Simulation summary

HSE06 ΔSCF on r²SCAN+rVV10 geometries run on (OH + H)/Si(100)-(2×1) (one pair per dimer, all OH on one side of the row), surface Si atom (bonded to 3 Si, and to N of the adsorbate; 2.8 Å below the adsorbate-free surface's top heavy atom) beside reacted NF3 (split into N (on Si) and 3 × F (on Si)), 0.85 nm⁻² coverage (remark: other products may be lower) finished: Si 2p3/2 core-level binding energy (CLBE, from the surface's pre-adsorption vacuum level, aligned to one measured peak) = 104.35 eV, Si 2p3/2 CLS relative to the substrate component = 0.67 eV
PBEsol ΔSCF on r²SCAN+rVV10 geometries run on dehydrated amorphous SiO2 with strained, exposed Si sites and 1.4 free OH/nm², surface Si atom (bonded to 3 O, and to F of the adsorbate; 1.5 Å below the adsorbate-free surface's top heavy atom) beside reacted XeF2 (split into FXe (on O) and F (on Si)), 0.69 nm⁻² coverage (remark: its lab check passed, but had no case like this; one small patch, and a learned potential made the glass; the surface is metastable, as it has a lower form; other products may be lower) finished: Si 2p3/2 core-level binding energy (CLBE, from the surface's pre-adsorption vacuum level, aligned to one measured peak) = 109.11 eV, Si 2p3/2 CLS relative to the substrate component = 0.54 eV